Computed values

dissociation step *Mo(CO)2(NO) → *Mo(CO)2 + *NO on the (321) facet of Mo
functional: rev-vdW-DF2
remark: this method missed its lab check; the saddle has no imaginary mode on a rigid slab
intrinsic activation energy of the surface step, from the adsorbed reactant: 0.73 eV

HCOOH* → COOH* + H* on ethylbenzene-precovered Ru(0001) (1.3 molecules/nm²), 1.59 nm² cell, PhEt: ethylbenzene
functional: RPBE//rev-vdW-DF2
intrinsic activation energy of the surface step, from the adsorbed reactant: 0.87 eV
activation barrier for the back reaction starting from separately adsorbed products: 1.67 eV